rutile SnO2 (space group P42/mnm), C on O's site, net spin 0 μB at charge 0 and 1 μB at charge -1 by DFT-HSE06 (remark: one charge is never the lowest (negative U); a lower electronic state was found; such values missed their lab check) → Franck–Condon relaxation energy in charge state 0 after a vertical transition from charge state -1 0.81 eV, Huang–Rhys factor on the q = 0 potential energy surface, starting from the q = -1 structure 20, effective vibrational quantum ħΩ at charge 0 along the generalized coordinate Q between charge states 0 and -1 33 meV, Franck–Condon relaxation energy in charge state -1 after a vertical transition from charge state 0 0.83 eV, Huang–Rhys factor on the q = -1 potential energy surface, starting from the q = 0 structure 19, effective vibrational quantum ħΩ at charge -1 along the generalized coordinate Q between charge states 0 and -1 35 meV
α-cristobalite SiO2 (101) with silanol number α_OH = 4.9 nm⁻² (single silanols), C atom (in C3H9O4Si; bonded to 3 H and Si) of the adsorbed product of the step O-SiMe2(OMe)* + O3 → O-SiMe(OMe)(OOOMe)* (earlier: SiMe2(OMe)2 binds at O-H and loses OMe as MeOH), at a coverage of 0.61/nm² by r2SCAN+rVV10 (remark: the product may have lower forms) → length of the C–H bond 1.09 Å, length of the C–Si bond 1.84 Å, height above the topmost non-hydrogen atom of the adsorbate-free surface 2.3 Å